1. LiRhSiO4 in No. 62, (101) surface plane: r2SCAN surface energy σ 1.44 J/m^2
2. TlReO3 in C2/c, (100) surface: r2SCAN surface energy σ 0.06 J/m^2